At the DFT-r2SCAN level, CuAlSiSe4 (space group I-4) shows an energy above hull (E_hull) of 9 meV atom⁻¹, a cohesive energy of 3.83 eV atom⁻¹ and a ρ_calc of 4.43 g/cm3. When CuAlSiSe4 (tetragonal) is measured, the density is 4.23 g/cm³.

At the DFT-r2SCAN level, Tl2MoO4 (space group C2) shows an energy above hull (E_hull) of 0.0 meV atom⁻¹, a cohesive energy of 4.70 eV atom⁻¹, a ρ_calc of 6.91 g/cm3 and a ΔE_f with SOC of -1.624 eV atom⁻¹.

According to DFT-r2SCAN, CaFe2O4-type Er2BaO4 (remark: 4f levels left out) has an energy above hull (E_hull) of 0.0 meV atom⁻¹ and a ρ_calc of 8.40 g/cm3.

According to DFT-r2SCAN, K2Cu(CO3)2 (space group Fdd2) has an energy above hull (E_hull) of 0.0 meV atom⁻¹, a cohesive energy of 5.06 eV atom⁻¹ and a ρ_calc of 2.82 g/cm3. As measured, it has a density of 2.79 g/cm³ (single crystal).